DFT results

| compound | space group | system | functional | remark | result | observed |
|---|---|---|---|---|---|---|
| LuYAl2O6 | #155 | 3 GPa | PBE | - | hole eff. mass (directional harmonic avg.) 0.916 m₀ | - |
| InGaAlP3 | Cm | - | rev-vdW-DF2 | - | hole eff. mass (directional harmonic avg.) 0.248 m₀ | - |
| Na3Co3GeO8 | #10 | - | PBEsol | doubtful | hole eff. mass (directional harmonic avg.) 3.049 m₀ | - |
| Pb4SSe2Te | #12 | -1% strain applied along the [010] axis | PBEsol | doubtful: the gap is so narrow that the bands may be inverted | hole eff. mass (directional harmonic avg.) 0.107 m₀ | - |
| wurtzite CdS | P63mc | - | PBE+D3(BJ) | - | hole eff. mass (directional harmonic avg.) 0.327 m₀ | hole mass 0.8 m_e (wurtzite) |
| La4Y2O9 | #12 | 5 GPa | r2SCAN | - | hole eff. mass (directional harmonic avg.) 1.641 m₀ | - |
| CdI2 | - | two-dimensional crystal | WC | - | hole eff. mass (directional harmonic avg.) 0.797 m₀ | - |
| YGaN2 | P-4m2 | - | LDA | - | hole eff. mass (directional harmonic avg.) 1.321 m₀; Hill-averaged shear modulus GH 30.16 GPa; Young's modulus (Voigt–Reuss–Hill average) 84.46 GPa; elastic modulus C11 229.2 GPa; elastic modulus C12 70.76 GPa | - |
| LuAg2GaO4 | C2/m | - | PBE | doubtful | hole eff. mass (directional harmonic avg.) 2.878 m₀ | - |
| NaSi | #15 | under biaxial strain of +2.4% in the (001) plane, other dimensions fixed | PBE | - | hole eff. mass (directional harmonic avg.) 0.733 m₀ | - |
| Na3NbO8 | #121 | under biaxial strain of +2% in the (001) plane, other dimensions fixed | PW91 | doubtful | hole eff. mass (directional harmonic avg.) 6.589 m₀ | - |
| WMoS3Te | #156 | +2.25% shear, axes [1-100] and [0001] | PBE+D3(BJ) | - | hole eff. mass (directional harmonic avg.) 0.844 m₀; ΔE vs. the undeformed cell 0.691 meV per atom; shear stress 0.530 GPa | - |